First-principles data

SnHf₃O₈ (Immm), same cell size and shape as SnGe₃O₈ by LAK => average electron effective mass 0.67 mₑ
InAsSTe2, sheet by PBEsol => formation energy per atom -0.06 eV atom⁻¹
GeTi₃O₈ (R3m), +1.2% (0001) biaxial strain by rigid-ion Morse (force field) => strain energy 3.213 meV atom⁻¹, average in-plane stress (tensile positive) 1.886 GPa
CdSnO₂ (P4mm) by MS2 => computed minimum direct energy gap 0.952 eV